When a Nb_Zn center in zincblende zinc sulphide is calculated with DD-RSH-CAM, the minimum Nb–S interatomic distance in charge state 0 is 2.41 angstrom and the off-centre displacement of the Nb atom at charge 0 is 0.29 angstrom.